Simulation summary

According to DFT-HSE06, a (100) surface slab of Ni₅Pt₄ (around 8 Å thick, {110} surface in the parent cubic setting, substitutional Cu on the outermost Ni sites) (remark: doubtful: the cells may be in different spin or electronic states, so their differences needn't come from the stated change) has a work function φ of 4.67 eV.

At the DFT-r2SCAN level, a neutral Y vacancy in a sheet of Y2GeCl2 (45-atom cell) shows a thickness excluding van der Waals radii of 6.598 Å, an average outward movement of the atoms coordinating the defect site of 0.133 Å and a largest displacement magnitude among host-lattice atoms of 0.459 Å.

At the HSE06+D3(BJ) level, SnInTe (R3̄m) (remark: doubtful: the gap is so narrow that the bands may be inverted) shows a hole effective mass (harmonic mean over directions) of 0.068 m_0.

According to DFT-PBEsol, Rh₅Cr₂V (I4/mmm) has a cell volume per atom of 13.0 A^3/atom.